DFT results

AcRhH6 (R-3m) / DFT-HSE06 / atomic volume: 10.0 Å^3/atom